{"formula": "Fm3̄m zirconium nitride (100) deposited on R3̄m boron(011̄2)", "xc": "r2SCAN+rVV10", "remark": "this method failed a lab check: work of separation", "work of separation [J/m²]": 2.72}